First-principles data

Within GGA-PBEsol, orthorhombic Na₂YS₂F in Cmmm, no. 65 (using the Na₂YSe₂F cell parameters) is found to have a mean nearest-neighbour (NN) spacing of 2.553 Å and a ⟨d⟩ from the S site to its 6 NNs of 2.908 Å.